We ran PBE0-D3(BJ)//ωB97X-D3(BJ) on the gas-phase dissociation Ir(CO)4 → Ir(CO)3 + CO (remark: not checked against measurements) and found that its bond dissociation energy at 0 K is 1.57 eV.

We ran ωB97M-V//ωB97X-D3(BJ) on the gas-phase dissociation SnHBr3 → SnBr3 + H (remark: not checked against measurements) and found that its bond dissociation energy at 0 K is 2.83 eV.

We ran r²SCAN-D4//ωB97X-D3(BJ) on cleavage of the PtO2–O bond in gas-phase PtO3 (remark: not checked against measurements) and found that its bond dissociation energy at 0 K is 3.11 eV.

When cleavage of the CBr–H bond in gas-phase CHBr is calculated with PBE0-D3(BJ)//ωB97X-D3(BJ) (remark: not checked against measurements; a ground state's spin is unsure), the bond dissociation energy at 0 K is 3.29 eV.

We ran B2GP-PLYP-D3(BJ)//ωB97X-D3(BJ) on the gas-phase dissociation VO2Cl → VOCl + O (remark: not checked against measurements) and found that its bond dissociation energy at 0 K is 6.14 eV.

We ran r²SCAN-D4//ωB97X-D3(BJ) on cleavage of the Zn(SiCl3)–Cl bond in gas-phase Zn(SiCl3)Cl (remark: not checked against measurements) and found that its bond dissociation energy at 0 K is 4.47 eV.

We ran r²SCAN-D4//ωB97X-D3(BJ) on the gas-phase dissociation Hf(NEt2) → Hf + NEt2 (remark: not checked against measurements; an atom's spin-orbit lowering may be too small) and found that its bond dissociation energy at 0 K is 3.80 eV.

When the gas-phase dissociation PhCN → Ph + CN (parent molecule: benzonitrile) is calculated with B2GP-PLYP-D3(BJ)//ωB97X-D3(BJ) (remark: not checked against measurements), the bond dissociation energy at 0 K is 5.97 eV.